β-Si3N4(0001) (6.0 OH/nm², 6.0 NH/nm²), N atom (in C12H33N4Zr; bonded to 2 C and Zr; one of 3 alike) of reacted Zr(NEtMe)4 (turned into C12H33N4Zr (with H from the slab, on O)), adsorbate coverage of 0.67 per nm²; r2SCAN on r2SCAN+rVV10 geometries (remark: the surface is metastable, as it has a lower form; other products may be lower); Bader charge of N (ground state) -1.29 e; Bader charge of N (with the core hole, counting its charge) -1.20 e; adsorbate's gain of Bader electrons with the core hole (which overstates the charge transfer) 0.08; range of the initial-state N 1s shifts over the like atoms (highest less lowest) 0.33 eV
wurtzite aluminum nitride in P6_3mc, Hf–vacancy defect pair (HfAl–VN), charge state -2; r2SCAN (remark: the vacancy's electrons may be shared out unevenly); Bader charge of N (mean over 2 atoms 3.3 Å from the defect's centre) -2.42 e; Bader charge of N (mean over 2 atoms 3.4 Å from the defect's centre) -2.43 e; Bader charge of N (mean over 2 atoms 3.6 Å from the defect's centre) -2.42 e; Bader charge of N (mean over 2 atoms 3.8 Å from the defect's centre) -2.40 e